[PET-OMat-S (machine-learned potential)] tungsten digermanide (WGe2) (space group I4/mmm, No. 139), (001) face, slab thickness = 8.2 Å: surface formation energy = 1.32 J m-2
[rev-vdW-DF2] ZnSiTe3 (space group R3m): volume per atom = 25.5 Å^3/atom
[r²SCAN] HfWO4 (space group Cmmm) (remark: doubtful): N(E) within ~0.4 eV of EF = 0.591 states/eV per atom
[GGA-PBE] PbGe (space group F-43m, No. 216), neutral germanium-on-lead antisite defect (Ge_{Pb}), supercell size: 32 atoms: average nearest-neighbor outward relaxation at the defect site = -0.216 angstrom, greatest distance moved by any host atom = 0.216 angstrom
[GGA-PBEsol] B2 PtAl (space group Pm-3m), neutral Pt vacancy, 32-atom cell: average nearest-neighbor outward relaxation at the defect site = -0.069 angstrom, greatest distance moved by any host atom = 0.069 angstrom
[GGA-PBEsol] ordered InAs0.25Sb0.75 (space group P-43m, No. 215): heat of formation = -0.09 eV atom⁻¹
[GGA-PBEsol] In2Sc5N7 (space group C2/m, No. 12): crystallographic density Dx = 5.686 g/cm³, average nearest-neighbor distance = 2.216 angstrom, cell length a = 10.53 angstrom, b-axis lattice constant = 3.207 angstrom, unit-cell edge length c = 9.604 angstrom, conventional unit cell angle β = 95.68 deg
[MS2] alpha-sodium iridate: net magnetization = 0.17 Bohr magnetons per atom
[GGA-PBE] Hf3N2 (space group R3m, No. 160), (11-20) face, slab thickness = 9.6 Å: average nearest-neighbor distance = 2.153 angstrom, film thickness (nucleus to nucleus) = 8.029 angstrom, minimum atomic pair distance r_min = 2.019 angstrom
[DFT-LDA] In2GaSb3 (space group P3m1, No. 156), (11-20) face, slab thickness = 9.0 Å: ionization energy = 4.64 eV
[GGA-PBEsol] BiInS3, atomically thin sheet: cell length a = 3.888 angstrom, thickness between the outermost atoms = 6.267 angstrom
[GGA-PBE] hcp elemental terbium (space group P6_3/mmc, No. 194), (0001) face, slab thickness = 5.8 Å (remark: not the ground state): theoretical VBM–CBM gap = 0.00 eV [observed: bulk Tb (P63/mmc): band gap 0 eV (a metal, no gap)]
[PBE+D3(BJ)] Bi3SbO4Br4 (space group I4mm, No. 107): heat of formation = -1.29 eV atom⁻¹
[GGA-PBE] Ag3Cd (space group P63/mmc), (0001) surface, 9.5 Å film: work function = 4.49 eV
[HSE06@PBE] platinum(IV) selenide (PtSe2), atomically thin sheet: electron affinity (EA) = 4.16 eV
[GGA-PBE] ordered Sn0.25Ge0.75 (space group P3m1, No. 156), (11-20) face, 4.2 Å film with H-terminated surfaces: theoretical minimum vertical band gap = 2.679 eV